Computed values

r2SCAN+U predicts that Mg6NiCoO8 [P4/mmm, No. 123] has a C11 of 319 GPa, a C12 of 102 GPa, a C13 of 104 GPa, a C33 of 320 GPa, a C44 of 134 GPa and a C66 of 139 GPa.